Computed values

Within r2SCAN on r2SCAN+rVV10 geometries, a surface Ni atom (bonded to 6 Al and 4 Ni, and to Sn of the adsorbate; 0.2 Å below the adsorbate-free surface's top heavy atom) beside reacted SnCl4 (split into Cl3Sn (on Al and Ni) and Cl (on Al and Ni)) on pristine NiAl (110) facet (areal coverage of 1.08 per square nanometer) (remark: other products may be lower) is found to have a Bader effective charge of nickel in the ground state of -1.99 e and a Bader charge on Ni in the core-hole state, including the charge of the hole of -1.22 e.